DFT results

We ran r²SCAN+rVV10 on the (100) surface of Li2GeF6 (P42/mnm) (9.2 Å film) and found that its EA is 4.26 eV.
When the point defect Be<sub>Si</sub> in zircon (ZrSiO<sub>4</sub>) (Be doping level: 25%) is calculated with WC, the total magnetization of the cell is 2 Bohr magnetons and the largest local magnetic moment (spin contribution) is 0.228 Bohr magnetons.